According to r²SCAN with HSE06 band edges, manganese at an interstitial site (Mnᵢ) in monoclinic zirconium oxide (remark: a lower state may be missing; less sure for a partly filled d or f shell; an unsure finite-size correction; the host's gap may be too narrow) has a transition level (4+/3+) above Ev of 0.73 eV and a transition level (4+/3+) below Ec of 4.48 eV. According to HISS, a tin–vacancy defect pair (SnSi–VO) in α-quartz silicon(IV) oxide (total magnetic moment 0 μB for q = 0 and 1 μB for q = -1) (remark: this method missed its lab check) has an acceptor level (0/-) above Ev of 7.31 eV and an acceptor level (0/-) below Ec of 1.67 eV. According to DFT-r2SCAN, nitrogen at an interstitial site (Nᵢ) in monoclinic gallia (global-minimum configuration found for each charge state) (remark: not checked against measurements) has a donor level (+/0) above Ev of 1.34 eV, a linear pressure coefficient of ε(+1/0) − E_VBM of -4 meV/GPa and a pressure derivative of the (+1/0) level depth below the conduction-band minimum of 49 meV/GPa. According to DFT-r2SCAN, one N atom replacing one O atom in a-InGaZnO₄ at a reduced density of 4.75 g/cm³ (3-fold O site, pre-defect distances 1.86/1.89 Å to Ga and 2.23 Å to In) (remark: a learned potential made the glass; not checked against measurements, and a related check on crystals missed; one site in one model; includes a lasting rearrangement of the glass) has a transition level (+/-) above Ev of 0.78 eV. According to DFT-HSE06, a copper dopant on a hafnium site (CuHf) in monoclinic hafnium dioxide [P2₁/c] (total magnetic moment 2 μB for q = -1 and 1 μB for q = -2, metastable configuration at q = -2) (remark: the spin is unsure) has a double acceptor level (-/2-) above Ev of 1.71 eV and a double acceptor level (-/2-) below Ec of 4.01 eV. At the HISS level, a substitutional vanadium dopant in elemental silicon (total magnetic moment 1 μB for q = 0 and 2 μB for q = -1) (remark: the spin is unsure; this method missed its lab check) shows an acceptor level (0/-) above Ev of 0.32 eV and an acceptor level (0/-) below Ec of 1.10 eV. At the DFT-HSE06 level, an iron dopant on an indium site (FeIn) in bixbyite indium sesquioxide (global-minimum configuration found for each charge state) (remark: not checked against measurements) shows a donor level (+/0) above Ev of 0.75 eV, a linear pressure coefficient of ε(+1/0) − E_VBM of 6 meV/GPa and a pressure derivative of the (+1/0) level depth below the conduction-band minimum of 31 meV/GPa. At the DD-RSH-CAM level, phosphorus at an interstitial site (Pᵢ) in 3C-carborundum (remark: a lower state may be missing; this method missed its lab check) shows a donor level (+/0) above Ev of 1.95 eV and a donor level (+/0) below Ec of 0.50 eV. At the G₀W₀@r²SCAN + r²SCAN relaxation energies level, ruthenium at an interstitial site (Ruᵢ) in gallium monophosphide (remark: a lower state may be missing; less sure for a partly filled d or f shell; not converged with the cell's size; not checked against measurements) shows a double donor level (2+/+) above Ev of 0.66 eV. According to G₀W₀@r²SCAN + r²SCAN relaxation energies, a zinc dopant on a calcium site (ZnCa) in calcium difluoride [Fm3̄m] (remark: the host's gap may be too narrow; the carriers probably lie mostly on the host's atoms; not converged with the cell's size; not checked against measurements) has a transition level (0/2-) above Ev of 9.34 eV. According to dielectric-dependent range-separated hybrid r²SCAN, Na_ad on free-standing ML InSe (remark: depends on the cell's size; a charge is only barely stable; such values missed their lab check) has an acceptor level (0/-) above Ev of 3.16 eV, an acceptor level (0/-) below Ec of 0.01 eV and a position of the 0/-1 defect transition level relative to E_vac of -3.78 eV. According to DD-r²SCAN, Al on N's site in wurtzite AlN [P63mc] (in its lowest form at each charge) (remark: not checked against measurements) has an acceptor level (0/-) above Ev of 4.66 eV, a linear pressure coefficient of ε(0/-1) − E_VBM of 12 meV/GPa and a pressure derivative of the (0/-1) level depth below the conduction-band minimum of 32 meV/GPa. According to DFT-r2SCAN, N on O's site in amorphous In-Ga-Zn oxide (In:Ga:Zn = 5:1:3) (at an O site originally bonded to Zn at 1.99 Å, In at 2.08 Å, Zn at 2.12 Å, In at 2.19 Å) (remark: a learned potential made the glass; not checked against measurements, and a related check on crystals missed; one site in one model; may include the glass's own relaxation) has a transition level (+/-) above Ev of 0.74 eV. According to DFT-r2SCAN, a single interstitial Cu atom in a-GeS₂ (lowest-energy site per supercell, averaged over supercells) (remark: not checked against measurements; a learned potential made the glass; the guest binds to a flaw of the glass in some cells; a charge between them is left out, as it didn't stay on the guest) has a transition level (+/-) above Ev of 0.61 eV. According to DFT-HSE06, aluminum at an interstitial site (Alᵢ) in tungstic oxide [P2₁/c] (remark: a lower state may be missing; a less sure level; may be too deep; the host's gap is unsure; this method missed its lab check) has a triple donor level (3+/2+) above Ev of 2.96 eV and a triple donor level (3+/2+) below Ec of 0.14 eV. According to r²SCAN+rVV10 with spin–orbit coupling, a V_Mo+H_ad defect complex in freestanding 2H-MoS₂ (monolayer) (remark: such values missed their lab check) has a double acceptor level (-/2-) above Ev of 2.00 eV, a double acceptor level (-/2-) below Ec of -0.27 eV and a position of the -1/-2 defect transition level relative to E_vac of -4.13 eV. At the r²SCAN+rVV10 level, Pd adsorbed on free-standing single-layer 2H-MoSe₂ (remark: such values missed their lab check) shows a donor level (+/0) above Ev of -0.25 eV, a donor level (+/0) below Ec of 1.82 eV and a position of the +1/0 defect transition level relative to E_vac of -5.83 eV. At the DFT-HSE06 level, a niobium dopant on a gallium site (NbGa) in gallium mononitride (total magnetic moment 1 μB for q = +1 and 2 μB for q = 0) shows a donor level (+/0) above Ev of 3.04 eV and a donor level (+/0) below Ec of 0.17 eV. According to HISS, Cr on Si's site in zinc-blende SiGe [F-43m] (an ordered alloy, net spin 2 μB at charge 0 and 3 μB at charge -1) (remark: may be a broken-symmetry spin state; this method missed its lab check) has an acceptor level (0/-) above Ev of 0.76 eV and an acceptor level (0/-) below Ec of 0.59 eV. At the r²SCAN+rVV10 level, interstitial Se inside the layer in free-standing monolayer GaSe (remark: such values missed their lab check) shows a double donor level (2+/+) above Ev of -0.66 eV, a double donor level (2+/+) below Ec of 3.25 eV, a position of the +2/+1 defect transition level relative to E_vac of -6.75 eV, a donor level (+/0) above Ev of -0.23 eV, a donor level (+/0) below Ec of 2.82 eV and a position of the +1/0 defect transition level relative to E_vac of -6.31 eV. At the r²SCAN+rVV10 on r²SCAN geometries level, an extra Cu atom in ordinary-density amorphous SiO₂ built by bond switching (lowest-energy site per supercell, averaged over supercells) (remark: not checked against measurements; the glass is a bond-switching model) shows a double donor level (2+/+) above Ev of 0.50 eV and a transition level (+/-) above Ev of 4.29 eV. According to DD-RSH-CAM, hydrogen at an interstitial site (Hᵢ) in cristobalite-like germanium(IV) selenide [I4̄2d] (remark: not checked against measurements) has a transition level (+/-) above Ev of 1.80 eV and a transition level (+/-) below Ec of 1.07 eV. At the DFT-r2SCAN level, an aluminum–nitrogen defect pair (AlHf–NO) in ordered Hf₀.₅Zr₀.₅O₂ [Pc] (alloy with ordered site occupancies, energetically preferred defect structure taken separately for each charge) (remark: the pair may not be bound; its two charges lie on unlike sites or axes; not checked against measurements) shows a transition level (+/2-) above Ev of 1.62 eV, a linear pressure coefficient of ε(+1/-2) − E_VBM of -3 meV/GPa and a pressure derivative of the (+1/-2) level depth below the conduction-band minimum of 16 meV/GPa. At the DD-PBE0 on r²SCAN geometries level, an extra Mo atom in amorphous AlN (mean over cells' lowest sites) (remark: not checked against measurements; a learned potential made the glass) shows a transition level (4+/3+) above Ev of 1.01 eV, a triple donor level (3+/2+) above Ev of 1.59 eV, a double donor level (2+/+) above Ev of 1.88 eV and a donor level (+/0) above Ev of 2.44 eV.